First-principles data

Sc3Ag2 [P-3m1] by DFT-PBEsol => lowest zone-center optical phonon frequency (negative if imaginary) 92.54 cm⁻¹